| compound | space group | case | method | remark | result |
|---|---|---|---|---|---|
| CrCoGe | #189 | - | PBEsol | doubtful | degree of spin polarisation around E<sub>F</sub> 38.83 % |
| Hf2CAs | P63/mmc | +2% biaxial strain in the (0001) plane | PET-MAD-S 1.6 (machine-learned potential) | - | strain energy per atom 11.27 meV/atom; average in-plane stress (tensile positive) 5.569 GPa |
| ordered GeS<sub>0.25</sub>Se<sub>0.25</sub>Te<sub>0.5</sub> | #12 | - | vdW-DF2 | - | theoretical direct gap E<sub>g</sub>,dir 0.794 eV |
| Fe5Pb | P-3m1 | no spin | PBEsol | - | electronic density of states near the Fermi level (within about 0.2 eV) 1.932 states/eV per atom; ΔE relative to the FM-initialized calculation 337.0 meV per Fe atom |